Computed values

[PBEsol] TiPtO4 (No. 109): hole mass (harmonic mean over directions) = 1.372 m_e
[BEEF-vdW] SnSi3Se8 (C2) (remark: doubtful): hole mass (harmonic mean over directions) = 0.691 m_e
[r²SCAN+D3(BJ)] LiScI4 (C2/m), sheet, 4 layers (remark: doubtful): hole mass (harmonic mean over directions) = 0.706 m_e
[r²SCAN+D3(BJ)] ZrW2O8 (P-3m1) (remark: doubtful: it relaxed to a cell whose proportions differ from the given one's by over 8%): hole mass (harmonic mean over directions) = 3.061 m_e, elastic constant C11 = 100.4 GPa, elastic constant C12 = 97.65 GPa, elastic constant C13 = 26.88 GPa, elastic constant C33 = 12.97 GPa, elastic constant C44 = -1.38 GPa
[LDA] Pb4GeSe5 (I4): hole mass (harmonic mean over directions) = 0.356 m_e
[vdW-DF3-opt2] ordered Ga0.2Al0.8As (No. 119): hole mass (harmonic mean over directions) = 0.198 m_e
[r2SCAN] ZrHf2Se3S3 (No. 8): hole mass (harmonic mean over directions) = 0.659 m_e
[PBEsol] Mg2ZnCdSSe3 (No. 8): hole mass (harmonic mean over directions) = 0.383 m_e
[PBEsol] Ca2ZnCdAs2 (No. 10): hole mass (harmonic mean over directions) = 0.547 m_e
[r2SCAN] Pt8SeS7 (P1) (remark: doubtful): hole mass (harmonic mean over directions) = 0.703 m_e
[OFR2] BaSrAl4S8 (No. 21): hole mass (harmonic mean over directions) = 0.980 m_e, energy of mixing from BaAl2S4 and SrAl2S4 in the Cccm structure = 1.513 meV/atom
[LDA] InSc3O6 (No. 8): hole mass (harmonic mean over directions) = 2.518 m_e